HSE06 run on Al2BP3, thin film exposing the (100) face, approximately 7 Å thick, indexed in the ordered unit cell, with As on the outermost P sites finished: EA = 4.5 eV
r2SCAN run on InGa3PAs3 (R3m), neutral As-on-P antisite, 32-atom cell finished: average displacement of first-nearest-neighbor atoms away from the defect site = 0.053 Å, maximum host-atom displacement = 0.067 Å
PBEsol run on GdNbO4 (C2/c) finished: mean Gd–neighbor distance (8 nearest neighbors) = 2.377 Å
r2SCAN run on orthorhombic P2PdRb2 (#63), (100)-oriented surface, 6.5-Å-thick slab finished: theoretical smallest valence-to-conduction band gap at the same k-point = 0.666 eV
PBEsol run on tetragonal GaPt2SbTi2 (#122) finished: C13 = 124.1 GPa, C33 = 209.0 GPa, C44 = 72.87 GPa, Poisson's ratio (Voigt–Reuss–Hill average) = 0.330, aggregate compressional wave velocity VP = 4.779 km s⁻¹, polycrystalline transverse sound velocity = 2.410 km s⁻¹
rSCAN run on hexagonal AlB3Ir6Y2 (#187) (remark: doubtful: it includes the strain energy of another functional's geometry) finished: mixing enthalpy with respect to P6/mmm YIr3B2 and P6/mmm YIr3Al2 = 52.86 meV per atom
HSE06 run on IrNbTiV, thin film exposing the (110) face, around 13 angstroms thick, outermost iridium swapped out for cobalt finished: WF = 4.3 eV
HSE06 run on orthorhombic Co2CuF8Sr (#65), (100)-oriented surface, 10.2-Å-thick slab finished: ionization energy = 7.4 eV
HSE06 run on tetragonal GeHf2 (#140), Ge-site Bi, 1 out of 8 finished: N(E) within ~0.4 eV of EF = 0.268 states/eV per atom
mBEEF run on tetragonal AuNiPt4 (#123), (101)-oriented surface, 10.7-Å-thick slab finished: magnetic moment per atom = 0.3 μ_B/atom
PBEsol run on monoclinic Al10As3P5Sb2 (#6) finished: volumetric mass density = 4.109 g/cm3, mean nearest-neighbour (NN) spacing = 2.536 Å, unit-cell parameter a = 6.329 Å, b-axis length = 3.644 Å, unit-cell parameter c = 15.78 Å, angle β between the conventional lattice vectors a and c = 97.53 deg
vdW-DF2 run on trigonal HfPtSe2Te2 (#164), Te-site Bi, 1 out of 8 finished: N(E) within ~0.4 eV of EF = 0.270 states/eV per atom